First-principles data

At the r2SCAN level, LaV2Ge2 [I4/mmm] shows a largest spin moment within a sphere of 1.47 μB.

At the r2SCAN level, MnAl10 [Fd-3m, no. 227] shows an electrons per atom (filled shells, Mn 3d) of 6.1, a band centre from the Fermi level (filled shells, Mn 3d) of -2.53 eV, an electrons per atom (filled shells, Al 3p) of 2.1 and a band centre from the Fermi level (filled shells, Al 3p) of -4.36 eV.

According to r2SCAN, triclinic LiTiO(PO4) has a shear modulus of 52.3 GPa, a Young's modulus of 132 GPa, a Poisson ratio of 0.26, a density of 3.18 g/cm³, a hydrostatic bulk modulus of 86.1 GPa and a universal anisotropy index of 1.1.

At the r2SCAN level, SrIrIn6 [Pmma, no. 51] shows a formation energy of -0.4 eV/atom.